First-principles data

* Co10Ag3Pd [Pm]: EAM (force field) volume 12.9 Å3/atom
* Cd₂SnS₃ [P2₁/m]: DFT (r2SCAN) volume 21.7 Å3/atom
* Cs₂PbGeIBr₅ [I4mm]: PET-OMat-S (machine-learned potential) volume 41.0 Å3/atom
* NbP [I4₁md]: DFT (PBE) volume 16.1 Å3/atom